First-principles data

- Ba3HfO9Ru2 (P63/mmc): r²SCAN calculated band gap 0.00 eV